Simulation summary

According to transition-state theory on optB88-vdW//r2SCAN+rVV10 (no better than guessing on published processes), the initial uptake of RuO4 after the inhibitor 1,2,4-triazole (100 Pa; a full layer wherever it stays) on pristine Ru(0001) compared to a-SiO<sub>2</sub> with a surface OH density of 4.1 per nm² (precursor at 10 Pa) (remark: r2SCAN+rVV10 missed its lab check on sticking probabilities; first steps on ideal surfaces, not a film's selectivity; one patch of a glass that a learned potential made; the limits are for a further step that takes 1 s or no time; the slab has a lower form; this approach missed its lab check on selectivity; uptake on Ru(0001) may be too high) has a minimum log10 ratio of the uptake rate on Ru(0001) to that on SiO<sub>2</sub> at 150 °C of 10.1, a minimum log10 ratio of the uptake rate on Ru(0001) to that on SiO<sub>2</sub> at 250 °C of 9.0, an orders of magnitude by which uptake on Ru(0001) is faster than on SiO<sub>2</sub> at 150 °C, upper limit of 22.2 and an orders of magnitude by which uptake on Ru(0001) is faster than on SiO<sub>2</sub> at 250 °C, upper limit of 21.1.